Within r2SCAN+rVV10, CuCdCl₄·4H₂O in P1̄ is found to have an average on-site harmonic force constant for copper of 184 N/m, an average on-site harmonic force constant for cadmium of 90 N/m, an average on-site harmonic force constant for oxygen of 574 N/m, an average on-site harmonic force constant for hydrogen of 258 N/m and an average on-site harmonic force constant for chlorine of 65 N/m.